DFT results

compound & space group & system & method & density of electronic states g(E) within roughly 0.4 eV on either side of the Fermi level [states/eV per atom] \\
\hline
Ga4InP2Sb3 & R3m & neutral Ga vacancy (site 1 of 4), 30-atom simulation cell & HSE & 0.217 \\
AlZn2Rh4Ti & P4/mmm & neutral antisite Al on the Rh sublattice, 32-atom simulation cell & v2-sregTM & 0.289 \\
GaAgMg2Ba & I4mm & neutral antisite Ag on the Ga sublattice, 25-atom simulation cell & GGA-PBEsol & 0.669 \\
Zr2TaNbTe8 & P-3m1 & - & rVV10 & 0.536 \\